Calculated properties

[PBEsol] HfZn3 in Pm-3m, no. 221: density of states within about 0.2 eV of the Fermi level = 0.592 states/eV per atom, mean Fermi velocity = 4.950 10⁵ m/s, shear modulus (Hill average) = 50.29 GPa, Young's modulus (Hill average) = 131.9 GPa, elastic constant C11 = 148.4 GPa, elastic constant C12 = 101.2 GPa
[PBEsol] ScZrGa in I4mm, no. 107: density of states within about 0.2 eV of the Fermi level = 0.722 states/eV per atom, mean Fermi velocity = 3.328 10⁵ m/s, shear modulus (Hill average) = 45.09 GPa, Young's modulus (Hill average) = 116.5 GPa, elastic constant C11 = 149.4 GPa, elastic constant C12 = 43.75 GPa
[OFR2] MgSc2Al in Fm-3m, on the lattice of MgY2Al: density of states within about 0.2 eV of the Fermi level = 0.788 states/eV per atom, mean Fermi velocity = 3.149 10⁵ m/s
[r²SCAN] LuCo4Ga in F-43m, no. 216: density of states within about 0.2 eV of the Fermi level = 1.082 states/eV per atom, spin polarisation near the Fermi level = -52.18 %, largest spin moment on one atom = 1.795 μB
[TM] Ta2CoAl3 in R-3m, -0.5% uniaxial strain along [11-20]: density of states within about 0.2 eV of the Fermi level = 0.776 states/eV per atom, energy relative to the unstrained cell = 0.344 meV/atom, uniaxial stress, positive in tension = -1.504 GPa
[r²SCAN-L] ZrNi6Al in P4/mmm, no. 123, +3% biaxial strain in the (110) plane, other dimensions held: density of states within about 0.2 eV of the Fermi level = 0.802 states/eV per atom
[PBEsol] Ti3PtB4 in Pmmm, no. 47: density of states within about 0.2 eV of the Fermi level = 0.334 states/eV per atom, shear modulus (Hill average) = 188.6 GPa, Young's modulus (Hill average) = 451.4 GPa, Poisson's ratio (Hill average) = 0.197, longitudinal speed of sound in a polycrystal = 7.972 km/s, transverse speed of sound in a polycrystal = 4.898 km/s
[MS-PBEl] Nb4Au3 in P6/mmm, no. 191 (remark: doubtful): density of states within about 0.2 eV of the Fermi level = 0.908 states/eV per atom
[BEEF-vdW] Au3Cu5 in Cmmm, no. 65, at 3 GPa: density of states within about 0.2 eV of the Fermi level = 0.305 states/eV per atom
[HISS] La2NiCuC in P4/mmm, on the lattice of La2NiZnC: density of states within about 0.2 eV of the Fermi level = 0.541 states/eV per atom, spin polarisation near the Fermi level = 21.63 %, largest spin moment on one atom = 0.378 μB
[PBEsol+SOC] TiOsTl2 in F-43m: density of states within about 0.2 eV of the Fermi level = 0.808 states/eV per atom, mean Fermi velocity = 2.431 10⁵ m/s
[AM05] Ti2TaSn in Ama2, no. 40: density of states within about 0.2 eV of the Fermi level = 1.510 states/eV per atom